Calculated properties

- β-Ga2O3 in C2/m, #12, calcium substitutional on gallium (CaGa), charge +1, spin 1, on the Ga site with 6 O at a mean 2.00 Å, about C1 symmetry, nucleus: O with 3 Ga at 1.84 to 1.98 Å, 2.73 Å from the atom with the most spin: DFT-HSE06 integrated p spin density inside the atomic PAW sphere 0.081 electrons
- Al2O3 (amorphous, 7.2 surface F per nm²), N atom (bonded to 2 C and Si, and to Al of the surface; N-C 1.50 Å, N-Si 1.82 Å, N-surface Al 2.10 Å) of intact adsorbed SiMe2(NMe2)2, adsorbed at a surface density of 0.90 × 10¹⁴ per cm²: r2SCAN ΔSCF on r2SCAN+rVV10 geometries (remark: its lab check passed, but had no case like this; one small patch, and a learned potential made the glass; the surface is metastable, as it has a lower form) BE(N 1s) relative to E_vac of the surface prior to adsorption (single-line experimental calibration) 406.60 eV
- clean m-HfO2(-111), surface Hf atom (bonded to 6 O, and to O of the adsorbate; 1.4 Å below the adsorbate-free surface's top heavy atom; one of 2 alike) beside reacted CF3COOH (split into C2F3O2 (on Hf) and H (on O)), adsorbed at a surface density of 0.76 × 10¹⁴ per cm²: HSE06 ΔSCF on r2SCAN+rVV10 geometries (remark: its lab check passed, but had no case like this; other products may be lower; less sure for a transition metal in a compound) Hf 4f7/2 core-level shift with respect to the substrate line 0.05 eV
- tmm adsorbed on Al-terminated Ni2Al3(10-11), tmm: trimethylenemethane: optB88-vdW//rev-vdW-DF2 (remark: the same calculation in rev-vdW-DF2 missed its lab check) formation energy relative to CH4(g) and H2(g) 1.93 eV
- amorphous In-Zn oxide (In:Zn = 1:2), Zn atom (neighbours O at 1.87, 1.95 and 2.14 Å; H at 1.57 Å; nearest metal Zn at 2.82 Å; 1.57 Å from the defect) at interstitial H (charge -1; as H on metal; nearest metals Zn at 1.6 Å, In at 1.9 Å, Zn at 2.1 Å, Zn at 2.6 Å and Zn at 3.2 Å): r2SCAN ΔSCF (remark: not checked against measurements; a learned potential made the glass; usually not the lowest form at this charge; without the cell's charged background, about 0.2 eV higher per unit of positive charge) ΔBE(Zn 2p) relative to the Zn mean in the defect-free film -0.01 eV
- CH4 adsorbed on β-Si3N4(0001) with 6.0 Si-H and 6.0 NH per nm², coverage 0.67 per nm², intact: r2SCAN+rVV10 net Bader charge of the adsorbate 0.00 e, shift in the local vacuum level above the surface upon adsorption -0.07 eV
- atomic silicon occupying a subsurface interstice of aluminum/ruthenium-terminated RuAl(110), 1.3 × 10¹⁴ Si atoms/cm², most stable position in the 2.15–4.3 Å depth range: rev-vdW-DF2 (remark: this method missed its lab check on pure metals; metastable, as a structure with a displaced host atom lies over 1 eV lower) absorption energy (Si taken from solid Si, negative if exothermic) 3.81 eV, energy relative to adsorbed Si 4.92 eV
- amorphous In-Ga oxide (In:Ga = 3:1), O atom (bonded to 3 In and 1 Ga; 3.71 Å from the defect) (the lower in coupling of 2 such) at interstitial H (charge -1; as a hydroxyl; nearest metals Ga at 2.3 Å, In at 2.6 Å, In at 2.8 Å, Ga at 3.0 Å and In at 3.3 Å): HSE06 on r2SCAN geometries (remark: such values missed their lab check; a learned potential made the glass; the structure isn't a minimum in HSE06; it may ionize in a larger cell; metals trap two of the electrons, and in HSE06 such forms are almost never as stable as charge +1; includes a lasting rearrangement of the glass) ¹⁷O quadrupolar coupling constant C_Q -1.62 MHz
- cubic diamond (C), nitrogen-beryllium pair (NC–BeC), charge +1, spin 1, about C3v symmetry, nucleus: N with 3 C at 1.51 Å and 1 Be at 1.59 Å, part of the defect, 2.75 Å from the atom with the most spin: DFT-HSE06 integrated p spin density inside the atomic PAW sphere 0.004 electrons
- alpha-quartz SiO2, carbon-aluminum pair (CSi–AlSi), spin magnetic moments of 2 and 1 μB in charge states +1 and 0, respectively: HSE06 + one-dimensional multiphonon theory (remark: from an extrapolated curve; near or past the s-wave limit, so it only shows fast capture; such values missed their lab check badly, and real capture can be far faster) direct NMP hole capture cross section, 300 K, charge state 0 1.1e-14 cm², direct NMP hole capture cross section, 150 K, charge state 0 1.5e-14 cm², direct NMP hole capture cross section, 450 K, charge state 0 9.2e-15 cm², hole capture coefficient C_p at 300 K by direct multiphonon capture, initial charge state 0 6.2e-08 cm³/s, thermal activation energy of σ_p near 300 K, hole capture by the defect in charge state 0 -0.01 eV
- Ga on As's site near the interface of pseudomorphic Al0.25Ga0.75As on GaAs(001), 0.9 Å into the GaAs from interface 1, at a site bonded to 4 Ga, Fermi level at the VBM of GaAs, against α-Ga and grey As: HISS (remark: one site in one model; not converged with the cell's size; a hybrid's energy for a metal is a doubtful reference; not checked against measurements) defect formation energy in charge state +2 2.91 eV, defect formation energy in charge state +1 2.71 eV, defect formation energy in charge state 0 2.90 eV, defect formation energy in charge state -1 3.37 eV
- MoH2Cp2 adsorbed on Mo(321) precovered with 10.8 H per nm², simulation cell of 1.67 nm² in the surface plane: rev-vdW-DF2 (remark: this method missed its lab check on clean surfaces; an adsorbate's ring lies on the surface, and has nearly left its metal; it may split as it lands) E_ads − E_ads(clean surface), positive if weaker 1.42 eV
- Ir(111) surface with a 1/4 ML (2×2) oxygen overlayer in fcc hollow sites, N atom (bonded to 3 C and Al) of intact adsorbed AlH3(NMe3), adsorbed at a surface density of 0.98 × 10¹⁴ per cm²: r2SCAN ΔSCF on r2SCAN+rVV10 geometries (remark: its lab check passed, but had no case like this; at best metastable, as a reacted form is lower) binding energy of the N 1s photoemission line (zero at the Fermi level, calibrated using one measured line) 399.33 eV
- oxygen interstitial in melt-quenched amorphous InGaZnO4 (3 K/ps): DFT-r2SCAN (remark: a learned potential made the glass; not checked against measurements, and a related check on crystals missed) SD of the (0/-2) CTL over sites 0.19 eV, SD over sites of the (0/-2) CTL above the VBM 0.18 eV
- solid B3S3Br3 (SMILES BrB1SB(Br)SB(Br)S1), P21/c molecular crystal with 4 formula units in the primitive unit cell: rev-vdW-DF2 mass density 2.764 g/cm³, unique-axis cell parameter 3.999 Å, lowest optical phonon frequency at q = 0 15 cm⁻¹
- H-terminated Ge(111) (one H per surface Ge atom), etch step (*Ge)SiH2Cl + HCl(g) → *GeH + SiH2Cl2(g) (HCl breaking the last Si-Ge back bond), periodic slab with a lateral area of 1.25 nm²: r2SCAN+rVV10 Ge–H distance of the newly created bond at the product geometry 1.54 Å
- wurtzite ZnO in P63mc, N on O's site next to Na on Zn's site, charge -1, spin 1/2, about C3v symmetry, nucleus: Zn with 4 O at 1.97 to 2.00 Å, 2.89 Å from the atom with the most spin: DFT-HSE06 (remark: the isotropic part lacks core polarization) isotropic hyperfine coupling constant of ⁶⁷Zn -5.91 MHz, ⁶⁷Zn dipolar hyperfine coupling T (A∥ = a_iso + 2T) 0.47 MHz
- gaseous MoH(CH2CHCH2)(CH3)Cp(CO): ωB97X-D3(BJ) permanent electric dipole moment (μ) 2.81 D
- an extra Pt atom in amorphous Ru70Ta30, relaxed from the largest voids, mean over sites: PBEsol on r2SCAN geometries (remark: the same calculation in r2SCAN missed its lab check; a learned potential made the glass; single hops understate the barrier to diffusion) lowest single-hop migration barrier 1.98 eV
- indium gallium oxide (amorphous, 2 In per 1 Ga), O atom (bonded to 3 In; 3.30 Å from the defect) at an O vacancy (charge 0; the missing O was bonded to 1 In and 2 Ga; nearest metals Ga at 1.7 Å, Ga at 2.0 Å, In at 2.4 Å, In at 2.9 Å and Ga at 3.7 Å): DFT-r2SCAN (remark: such values missed their lab check; a learned potential made the glass; it may ionize in a larger cell) ¹⁷O quadrupolar coupling constant C_Q 4.99 MHz, asymmetry η_Q of the quadrupole coupling tensor 0.80
- single Pd adatom on a pseudomorphic Pd bilayer on the W(110) surface: r2SCAN+rVV10 (remark: the added element's arrangement is assumed) distance to the closest Pd atom at the transition state for the easiest surface hop 2.51 Å, Δz from the clean surface's topmost atom, at the saddle point of the hop with the lowest activation energy 1.90 Å, net atomic charge from Bader analysis at the saddle of the easiest hop 0.03 e, magnitude of the adatom's Hirshfeld spin moment at the transition state of the lowest-barrier hop 0.13 μ_B
- Ag substituting for Cu at the Σ5 (310)[001] symmetric tilt grain boundary in θ-CuAl2, 2.2 solute atoms per nm²: DFT-r2SCAN (remark: may include another fault beside the boundary) d_min(Ag-Cu) 2.40 Å, d_min(Ag-Al) 2.63 Å, net Bader charge of the Ag solute atom -1.91 e, expansion normal to the boundary relative to the clean boundary 0.10 Å
- rutile (TiO2), vacancy-magnesium pair (VO–MgTi), charge -1, spin 1/2, about C1 symmetry, nucleus: Ti with 6 O at 1.92 to 2.00 Å, 3.58 Å from the atom with the most spin, mean of 2 alike: DFT-HSE06 (remark: not checked against measurements) quadrupole coupling constant eQV_zz/h for titanium-47 -14.8 MHz, asymmetry of the EFG tensor 0.48
- m-ZrO2, silver substitutional on zirconium (AgZr), N↑ − N↓ equivalent to 1 μB at q = +2 and 0 μB at q = +1, higher-lying local minimum at q = +1: DFT-r2SCAN (remark: the same atoms are lower as another defect; one charge would lose its carrier to a band; such energies were too low in their lab check) vertical emission energy for radiative electron capture at charge state +2 3.56 eV
- an As vacancy near the interface of pseudomorphic In0.5Ga0.5As on InP(001), 3.7 Å into the In0.5Ga0.5As from interface 1, at a site bonded to 2 Ga + 2 In: TASK (remark: one site in one model; a metastable level in HSE06; not converged with the cell's size; the same calculation in HSE06 missed its lab check) thermodynamic charge-state transition energy (0/-1) from the valence band top of In0.5Ga0.5As 0.66 eV
- the aqueous cleavage of the Zn-O bond of Zn(OH)(H2O)2-OZn(OH)(H2O)2 (a cluster model of an oxide of In, Ga, Zn or Sn, such as IGZO or ITO) by HCl, 3 further explicit waters, etchant at 1 mol/L, its parts already together, a path on which the metal first binds the new group: ωB97M-V/SMD//B3LYP-D4 (remark: this method missed its lab check; the change with temperature is unreliable; the metal has fewer neighbors than in many solids, so may react far more easily than its film; the metal may hold too few waters; ωB97M-V's barriers on metals are below measured ones; forms with a further bridge, which can be much lower, were left out) Δ‡G at 80 °C (greatest increase from the reactants or any preceding local minimum) 43.5 kJ mol⁻¹, log10(k_Eyring/s⁻¹) per bond at 80 °C with 1 mol/L pre-associated etchant 6.4
- Al/Al(111), single adatom at an A-type step with alternating Al and Bi edge atoms: transition-state theory on RPBE with r2SCAN+rVV10's prefactor (remark: the same calculation in r2SCAN+rVV10 missed its lab check on barriers; the adatom is metastable, as it's lower once it enters or rearranges the surface; the added element's arrangement is assumed) per-path rate constant for interlayer hopping down the step at 25 °C 79000 s⁻¹, per-path rate constant for interlayer hopping down the step at 100 °C 3.4e+06 s⁻¹, per-path rate constant for interlayer hopping down the step at 250 °C 2.5e+08 s⁻¹, per-path rate constant for interlayer hopping down the step at 400 °C 2.6e+09 s⁻¹
- gas-phase TS for protolytic formation of MoO2(PH2)Br from MoO2Br2 and PH3 with release of HBr, S = 0 pathway: ωB97X-D3(BJ) imag. freq. (abs. value) 632 cm⁻¹, Hirshfeld charge of the first reactant fragment -0.09 e
- H-covered Si(001)-2×1, strained by +1.5% in its plane, neutral Bi atom on Si's site, 2.44 nm² cell: r2SCAN+rVV10 (remark: this method missed its lab check) segregation energy from the ninth to the sixth atomic layer, negative if favourable -0.01 eV, segregation energy from layer 9 to the outermost layer with the H at that surface site desorbed as ½ H2, negative if favored -1.60 eV
- single Ar atom inserted into amorphous Ta36Si14N50, ensemble average over cells, no zero-point contribution: RPBE on rescaled r2SCAN geometries (remark: not checked against measurements; one hop may have a higher saddle; the glass itself settled at a site, which makes this unsure; the chain of hops may not join up in DFT; leaves out a cell with no converged saddle; for H in metallic glasses such barriers are mostly above the measured ones; a learned potential made the glass) activation barrier for diffusion 4.53 eV
- gas-phase ion-pair formation e⁻ + Zr(NHtBu)(OMe)3 → Zr(OMe)3⁻ + NHtBu⁺ (rearranged) + e⁻: r2SCAN-D4//ωB97X-D3(BJ) (remark: not checked against measurements) minimum energy thermochemically required for the reaction at 0 K 8.64 eV
- adsorbate-free Co(0001), reaction O2 → O* + O* (dissociative adsorption), 0.84 nm² slab cell: RPBE//r2SCAN+rVV10 (remark: not checked against measurements) E_ads of the unreacted molecule (negative = bound) -1.14 eV, reaction energy ΔE, separated reactants → product -4.12 eV